First-principles data

[BLYP] cubic Mg2Sn: calculated band gap = 0.00 eV; vs lab value: band gap 0.33 eV (C1)
[PBE0] triclinic Nb2S11Tl4 in No. 2, on the r2SCAN+rVV10 structure: calculated band gap = 2.52 eV